Within DFT-r2SCAN, GaAl$_{2}$N$_{3}$ (space group P3m1) is found to have an enthalpy of formation of -1.3 eV/atom. WSiC$_{2}$ (space group P6$_{3}$mc) was studied in DFT-PBEsol, where its calculated energy gap equals 0.0 eV. Within DFT-PBEsol, Zn$_{2}$HgSSe$_{2}$ (space group I$\bar{4}$m2) is found to have a m$_{h}$* (harmonic average over directions) of 0.118 m₀, an arithmetic mean of the Voigt and Reuss shear moduli of 23.44 GPa, a Young's modulus (Voigt–Reuss–Hill average) of 62.66 GPa, an elastic constant C$_{11}$ of 101.6 GPa and an elastic constant C$_{12}$ of 34.64 GPa. Nb2CN (space group P4/mmm) was studied in DFT-PBEsol, where its theoretical density equals 8.187 g/cc, its mean nearest-neighbor separation equals 2.205 Å, its unit cell dimension a equals 3.118 Å, its length of lattice vector c equals 4.420 Å and its ⟨d$_{NN}$⟩ (Nb site, 6-fold coordination) equals 2.206 Å.